Computed values

When MgGaAlTe2Se2 in P1, No. 1 is calculated with r²SCAN+rVV10, the lattice vibrational free energy at 50 K is 31 meV per atom, the lattice vibrational free energy at 100 K is 26 meV per atom, the lattice vibrational free energy at 200 K is 4 meV per atom, the lattice vibrational free energy at 298 K is -28 meV per atom, the lattice vibrational free energy at 600 K is -170 meV per atom and the lattice vibrational free energy at 1000 K is -417 meV per atom.

We ran DFT-r2SCAN on Ba4Ir2O9 in P-3m1, No. 164 and found that its lattice vibrational free energy at 50 K is 50 meV per atom, its lattice vibrational free energy at 100 K is 47 meV per atom, its lattice vibrational free energy at 200 K is 32 meV per atom, its lattice vibrational free energy at 298 K is 8 meV per atom, its lattice vibrational free energy at 600 K is -103 meV per atom and its lattice vibrational free energy at 1000 K is -309 meV per atom.

When red lead (Pb3O4) is calculated with DFT-r2SCAN, the lattice vibrational free energy at 50 K is 45 meV per atom, the lattice vibrational free energy at 100 K is 41 meV per atom, the lattice vibrational free energy at 200 K is 23 meV per atom, the lattice vibrational free energy at 298 K is -4 meV per atom, the lattice vibrational free energy at 600 K is -128 meV per atom and the lattice vibrational free energy at 1000 K is -348 meV per atom.

When ReBe22 in Fd-3m, No. 227 is calculated with DFT-r2SCAN, the lattice vibrational free energy at 50 K is 92 meV per atom, the lattice vibrational free energy at 100 K is 92 meV per atom, the lattice vibrational free energy at 200 K is 89 meV per atom, the lattice vibrational free energy at 298 K is 80 meV per atom, the lattice vibrational free energy at 600 K is 25 meV per atom and the lattice vibrational free energy at 1000 K is -101 meV per atom.